Simulation summary

LDA run on cubic Laves phase Ru2La finished: net magnetization = 0.0 μ_B/atom